Calculated properties

Calculations on Ir(acac)(CO)$_{2}$* = Ir(acac)(CO)* + CO* on Al-covered Ir(111), 11.2 Al per nm² (1.61 nm² cell, acac: acetylacetonate) with optB88-vdW//rev-vdW-DF2 (remark: the same calculation in rev-vdW-DF2 missed its lab check on clean surfaces' barriers; the surface itself rearranges; the search may have missed a lower arrangement of the layer; a lower path, on which other bonds change too, may exist; DFT didn't follow the whole path; it binds differently on the clean surface) yield a change in transition-state energy from the clean surface, with both energies relative to the gas of -0.88 eV.